First-principles data

Calculations on CuInSb in Fmmm with MACE-MPA-0 (machine-learned potential) yield a VRH shear modulus G of 10.56 GPa, an E_Hill of 29.97 GPa, a νH of 0.419, an isotropic aggregate VP of 3.123 km/s, an isotropic aggregate VS of 1.167 km/s and an elastic-constant Debye temperature TD of 142.0 K.